Simulation summary

## In4As2PSb (space group I-4)
PBEsol results
wavenumber of the lowest-lying optical phonon at the Brillouin zone centre (negative if imaginary): 47.23 cm-1

## ordered Sc0.25In0.25Al0.5N (space group C2/m, No. 12)
PET-OMat-S (machine-learned potential) results
volume: 10.3 Å³/atom

## Ca4Po3Te (space group Pm-3m)
HSE06 results
computed minimum direct band gap: 2.173 eV

## CuF3 (space group P6322, No. 182), -3% biaxial strain in the (10-10) plane
r²SCAN results
volume: 10.3 Å³/atom

## LuTaN2O (space group Pmc21, No. 26)
HLE17 results
effective mass of electrons: 0.81 m0

## PbZn4S3Se2 (space group C2/m)
HSE06 results
effective mass of electrons: 0.20 m0

## La3Bi6Sb2As (space group C2/m, No. 12)
HSE06 results
computed bandgap: 0.00 eV

## La3Y3Zn3AlGa2 (space group Imm2)
HSE06 results
volume: 25.2 Å³/atom

## FeNiSi2 (space group P4/mmm, No. 123)
PBEsol results
single-crystal elastic constant C12: 169.9 GPa
single-crystal elastic constant C13: 182.3 GPa
single-crystal elastic constant C33: 242.4 GPa
single-crystal elastic constant C44: 73.24 GPa
maximum site-projected spin moment: 0.637 Bohr magnetons
νH: 0.399

## RbSrCO3F (space group P-6m2, No. 187), +2% biaxial strain in the (10-10) plane
r²SCAN+D3(BJ)-ATM results
E_strained − E_unstrained: 3.987 meV/atom
average in-plane stress (σxx + σyy)/2 (tensile > 0): 1.849 GPa

## MgAl2TiO6 (space group R-3, No. 148)
r²SCAN results
density: 3.602 g/cm3
mean nearest-neighbour (NN) spacing: 1.888 Å
a-axis lattice constant: 4.924 Å
lattice constant c: 14.63 Å
mean distance between the magnesium site and the 6 closest atoms: 2.109 Å

## CaB2SiO6 (space group R-3, No. 148)
HSE06 results
computed minimum direct band gap: 7.928 eV